First-principles data

formula; space group; system; functional; remark; formation energy [eV]
TiSnPt2Se8; P3m1; neutral Se vacancy (site 1 of 8), 36-atom cell, from the pure elements; rVV10; -; 1.84
lanthanum iridium rhodium germanide La2Ir3RhGe4; P-4m2; neutral antisite Rh on the Ge sublattice (site 1 of 3), 30-atom supercell, referenced to the pure elements; r2SCAN; -; 1.10
Nb6Mn5Ru; Immm; neutral Nb vacancy (next to 7 Mn, 6 Nb and 1 Ru), 24-atom cell, from the pure elements; r2SCAN; -; 3.69
Cd3ZnSe3Te; Pm; neutral Se vacancy (site 1 of 3), 32-atom cell, from the pure elements; WC; doubtful: it includes the strain energy of another functional's geometry; 3.37
KBiSTe; R3m; neutral Bi-on-S antisite, 28-atom cell, from the pure elements; LDA; doubtful: it includes the strain energy of another functional's geometry; 2.41
ordered Hg0.5Zn0.5Se; P1; neutral Se monovacancy (site 3 of 4), 32-atom supercell, referenced to the pure elements; PBEsol; -; 1.76
zirconium tin carbide Zr5Sn3C; P6_3/mcm; neutral Zr monovacancy (17-fold site), 36-atom supercell, referenced to the pure elements; LDA; doubtful: it includes the strain energy of another functional's geometry; 4.35
K2TeBr4I2; C2/m; neutral I monovacancy, 36-atom supercell, referenced to the pure elements; PET-OMat-S+D3(BJ) (machine-learned potential); -; 1.58
Zr-Au-Zn compound ZrAuZn4; P6/mmm; neutral Zr monovacancy, 36-atom supercell, referenced to the pure elements; PBEsol; -; 2.31
Ca2Pd3AgSb4; P-4m2; neutral Sb vacancy (site 1 of 3), 30-atom cell, from the pure elements; SevenNet-l3i5 (machine-learned potential); -; 0.80
Na2IrF6 (sodium hexafluoroiridate(IV)); P-31m; neutral Na monovacancy, 27-atom supercell, referenced to the pure elements; LDA; doubtful: it includes the strain energy of another functional's geometry; 3.84
AgHg2I5; P1; neutral Hg-on-I antisite (site 4 of 5), 32-atom cell, from the pure elements; MS0; doubtful: it includes the strain energy of another functional's geometry; 1.24